Simulation summary

monoclinic Mn3CoNa2O8 in No. 12 by r²SCAN+U → volume 11.4 Å³/atom